First-principles data

RPBE//rev-vdW-DF2 run on reaction Ni(CH2CHCH2)(Cp)* → Ni(Cp)* + CH2CHCH2* on Si-terminated NiSi2(111) (remark: DFT didn't follow the whole path) finished: activation barrier from the adsorbed reactant = 0.27 eV, energy of the transition state relative to the gas-phase reactant = -0.18 eV
RPBE//rev-vdW-DF2 run on *SiFI2 → *SiFI + *I on TaSi2(10-12) (Si-terminated) finished: activation barrier from the adsorbed reactant = 0.13 eV